First-principles data

Crystal, Symmetry, Case, Theory, Strain energy [meV/atom], Mean in-plane stress σ∥ (positive = tensile) [GPa]
zirconium titanium boride ZrTi₃B₂, P1̄, +1.5% (100) biaxial strain, PET-MAD-S 1.6 (machine-learned potential), 5.370, 4.003
HfTiSiGe, P2₁/m, +1.6% (001) biaxial strain, CHGNet 0.3.0 (machine-learned potential), 3.026, 1.769